gas-phase ligand exchange Hf(N(CH3)2)3Cp + BH3 → HfH(N(CH3)2)2Cp + BH2N(CH3)2 by r2SCAN-D4//ωB97X-D3(BJ) (remark: not checked against measurements) => reaction enthalpy at 298 K -82.4 kJ/mol
HfO2 with the monoclinic P21/c structure and dual cation substitution by Y (12.5%) and Mo (6.25%), 0 GPa, Hf26Y4Mo2O64 quasirandom supercell, single configuration by DFT (r2SCAN) (remark: not checked against measurements) => mean optical permittivity 4.73
Ga dangling bond (backed by three N) with added SH near the interface of HfO2 on GaN(0001), d = 0.7 Å into GaN, interface 1: Ga-polar GaN(0001)/HfO2 by hybrid DFT (HSE06) (remark: one site in one model; the passivant also bonds to other atoms; its depth differs with its charge) => net spin moment (charge state +2) 0.00 μB
hydrogen transfer from adsorbed Ta(CH3)3(NH2)Cl2 to the N-terminated ε-TaN(10-11) surface to form adsorbed Ta(CH3)3(NH)Cl2 by r2SCAN+rVV10//rev-vdW-DF2 (remark: the same calculation in rev-vdW-DF2 missed its lab check; a bond is so stretched that an adsorbate may be little more than its pieces; a pose with a barely broken bond is lower) => activation barrier from the adsorbed reactant 2.31 eV
NbP (I41md), free-standing 0.67 nm thick (100) film, 4 atomic layers, with 2.6 F atoms/nm² adsorbed in an ordered layer on the top face, 300 K, current along [001] by PBEsol + non-self-consistent spin-orbit coupling on rescaled r2SCAN geometries (remark: not checked against measurements) => ballistic conductance per width (Fermi level shifted by -0.2 eV) 1.18 G₀/nm, ballistic conductance per width (Fermi level shifted by -0.1 eV) 1.80 G₀/nm, ballistic conductance per width (Fermi level shifted by +0.1 eV) 2.11 G₀/nm, ballistic conductance per width (Fermi level shifted by +0.2 eV) 1.71 G₀/nm
W dopant at the fcc-Cu Σ19[1-10](331) STGB, 1 solute atom per 1.11 nm² by DFT (PBEsol) (remark: only its sign in r2SCAN was checked against measurements) => Rice-Wang change in the work of separation per solute atom (negative if embrittling) (solute at its most stable site on either fracture surface) 0.23 eV
polar Pca2_1 HfO2(111) slab between the (0001) faces of two ruthenium electrodes shorted together, 6 cation planes thick, hcp Ru strained to fit the film, abrupt single-domain model, polarization counted from cubic fluorite, with 1/2 O added and 1/2 H added for each outermost cation at its top interface, at the top electrode by PBEsol on r2SCAN+rVV10 geometries (remark: the same calculation in r2SCAN+rVV10 missed its lab check; includes any change in the interface's bonding) => change in the electron barrier on polarization switching (pointing away from the electrode minus toward it) 0.16 eV
β-Si3N4, hafnium–phosphorus complex (Hf_Si–P_Si), charge 0, spin 1/2, about C1 symmetry, nucleus: N with 3 Si at 1.73 to 1.76 Å, 3.17 Å from the atom with the most spin by hybrid DFT (HSE06) (remark: this charge is never the stable one) => principal ¹⁴N hyperfine value (smallest in size) 36.0 MHz, principal ¹⁴N hyperfine value (middle in size) 36.2 MHz, principal ¹⁴N hyperfine value (largest in size) 42.5 MHz, core-polarization part of the isotropic ¹⁴N hyperfine coupling -1.29 MHz
the reaction SiH2Cl2* → SiHCl2* + H* on Si-terminated IrSi(011) (axes b < a < c) precovered with 8.9 Cl per nm², 1.57 nm² cell by optB88-vdW//rev-vdW-DF2 (remark: the same calculation in rev-vdW-DF2 missed its lab check on clean surfaces' barriers; the layer rearranges into a higher form than its reference, and a lower one may exist; an adsorbed state may be short-lived) => reverse activation barrier from the separately adsorbed products 1.46 eV
non-crystalline GeSe2, one CO molecule, lowest-energy interstitial site of one cell, centre 3.41 Å from the nearest pristine host atom, shortest contact with the host C···Se 3.16 Å, static configuration by r2SCAN+rVV10 (remark: a learned potential made the glass) => Bader charge of the molecule -0.05 e, bond length in the molecule 1.137 Å, largest displacement of an atom of the glass 0.19 Å, strain energy of the glass 0.02 eV
baddeleyite-type HfO2, sulfur–silicon complex (S_O–Si_Hf), charge +1, spin 1/2, on the O site with 4 Hf at a mean 2.20 Å, about C1 symmetry, nucleus: S with 1 Si at 2.18 Å, 1 O at 2.35 Å and 3 Hf at 2.57 to 2.76 Å, part of the defect and with the most spin by hybrid DFT (HSE06) (remark: this charge is never the stable one; the sign means little, as η is near 1) => quadrupole coupling eQVzz/h of ³³S -26.0 MHz, field-gradient asymmetry η 0.93
pristine Ru(0001) slab, band of the C-O stretch of O bonded to C and Ru (2 modes per cell) at the reacting site after the step W(CO)5* → W(CO)4* + CO* (earlier: W(CO)6 dissociates at its bond to CO), cell area 1.0 nm² by r2SCAN+rVV10 (remark: the product may have lower forms) => mean length of the stretching bonds 1.227 Å, Cartesian force constant between the bond's two atoms (along the bond) 53.5 eV/Å²
monoclinic ZrO2, niobium–oxygen complex (Nb_Zr–O_i), charge -2, spin 1/2, about C1 symmetry, nucleus: O with 1 Nb at 2.09 Å, 2 Zr at 2.09 to 2.17 Å and 2 O at 2.32 to 2.37 Å, part of the defect, 2.09 Å from the atom with the most spin by hybrid DFT (HSE06) => principal ¹⁷O hyperfine value (smallest in size) 2.03 MHz, principal ¹⁷O hyperfine value (middle in size) 5.51 MHz, principal ¹⁷O hyperfine value (largest in size) -11.1 MHz, core-polarization part of the isotropic ¹⁷O hyperfine coupling 1.66 MHz
gaseous NbFCl4, name: tetrachlorofluoroniobium by G0W0@ωB97X-D3(BJ)//ωB97X-D3(BJ) (remark: not checked against measurements) => binding energy of occupied level 1 (counted from the highest, with levels of like energy grouped) 11.6 eV, binding energy of occupied level 2 (counted from the highest, with levels of like energy grouped) 12.4 eV, binding energy of occupied level 3 (counted from the highest, with levels of like energy grouped) 12.5 eV, binding energy of occupied level 4 (counted from the highest, with levels of like energy grouped) 12.8 eV, binding energy of occupied level 5 (counted from the highest, with levels of like energy grouped) 13.4 eV, binding energy of occupied level 6 (counted from the highest, with levels of like energy grouped) 14.4 eV
amorphous phase of In-Ga-Zn-O with 1:4:1 cation stoichiometry, O atom (neighbours Ga at 1.83 Å (which has 4 O), Ga at 1.99 Å (5 O), Zn at 2.09 Å (4 O); 3.23 Å from the defect) at an O vacancy (charge 0; the missing O was bonded to 2 Ga and 1 Zn; nearest metals Zn at 1.3 Å, Ga at 1.5 Å, Ga at 2.9 Å, Ga at 3.2 Å and Ga at 3.3 Å) by HSE06 on r2SCAN geometries (remark: such values missed their lab check; a learned potential made the glass) => quadrupole coupling C_Q of ¹⁷O 3.80 MHz, field-gradient asymmetry η 0.85
BaZrO3 (perovskite, 8 f.u.) with 1 Mg-for-Zr and 2 Nb-for-Zr substitutions, lowest-energy ordering found, stress-free, P4/m symmetry, pseudocubic a ≤ b ≤ c, single-domain clamped crystal at 0 K by DFT (PBEsol) (remark: not checked against measurements) => permittivity between fields of ±1 MV/cm (along c) 67.6, polarization induced by 1 MV/cm (along c) 5.90 μC/cm², energy density stored at 1 MV/cm (along c) 2.89 J/cm³